{"compound": "Ba2PtIrO6", "space_group": "C2/m", "method": "DFT (r2SCAN)", "net spin moment [μB per atom]": 0.00}